Computed values

According to HSE06, Au₂CdLa (Fm-3m, No. 225) has a computed bandgap energy of 0.00 eV. At the HSE06 level, chalcopyrite AgInSe2 (I-42d) (+0.5% biaxial strain in the (110) plane) shows a computed bandgap energy of 0.95 eV. Experiment gives unstrained AgInSe2 (I-42d) a band gap of 1.18 eV. According to HISS, AgNi₂Sn (Cmcm, No. 63) has a computed bandgap energy of 0.00 eV. According to r2SCAN, Al₂As₃In (I-4m2, No. 119) (on the lattice of InAl2P3) has a computed bandgap energy of 1.57 eV. At the DD-RSH-CAM level, ordered In₀.₇₅Al₀.₂₅As (P3m1, No. 156) (+1.5% biaxial strain in the (0001) plane) shows a computed bandgap energy of 0.77 eV. According to HSE06, La2InSi (Fm-3m) (on the lattice of La2InGa) has a computed bandgap energy of 0.00 eV. According to AM05, Al₂As₅Ga₄P (Pmm2, No. 25) has a computed bandgap energy of 1.10 eV. At the r2SCAN level, Cs₂F₆Pd (Fm-3m, No. 225) shows a computed bandgap energy of 2.71 eV. At the HSE06 level, ordered In₀.₅Al₀.₅N (P3m1, No. 156) (-1.5% uniaxial strain along [0001]) shows a computed bandgap energy of 1.86 eV. As measured, In0.5Al0.5N (alloy, wurtzite, P63mc) has an optical gap of 2.56 eV (film, sputtered on sapphire, degenerate n-type 10^20-10^21 cm-3, Burstein-Moss shifted). According to HSE03, BeCdHgSe₃ (P3m1, No. 156) has a computed bandgap energy of 1.07 eV. According to HSE06, AcLuNa₂S₄ (P2/m, No. 10) has a computed bandgap energy of 3.41 eV. According to HISS+SOC, AlGaIn₂N₄ (Pm, No. 6) has a computed bandgap energy of 2.41 eV. At the HSE06+D3(BJ) level, indium(III) selenide (Cm, No. 8) shows a computed bandgap energy of 1.04 eV. Measurements on In2Se3 (phase not stated) find a band gap of 1.3 eV. At the r2SCAN level, AgO2 (Immm) shows a computed bandgap energy of 0.00 eV. According to revTPSS, Cr₂Mo₆Ti₃Zr (R3m, No. 160) has a computed bandgap energy of 0.00 eV. According to HSE06, ScHfP2 (I41/amd) has a computed bandgap energy of 0.00 eV.